DFT results

r²SCAN+D3(BJ) predicts that TiSiC2 [R3m] (+2% biaxial strain in the (0001) plane) has a static dielectric constant κ of 18.